crystal & system & functional & remark & quadrupole coupling C_Q of ⁷¹Ga [MHz] \\
\hline
amorphous InGaZnO4 (cooled at 3 K/ps) & Ga atom (bonded to 4 O; 3.18 Å from the defect) at an O vacancy holding one H (charge -1; as H on metal; the missing O was bonded to 2 Ga and 2 Zn; nearest metals Zn at 1.3 Å, Zn at 1.6 Å, Ga at 2.3 Å, In at 2.8 Å and Ga at 3.2 Å) & LAK on r²SCAN geometries & such values missed their lab check; a learned potential made the glass; it may ionize in a larger cell; metals trap two of the electrons, and in HSE06 such forms are almost never as stable as charge +1 & 21.0 \\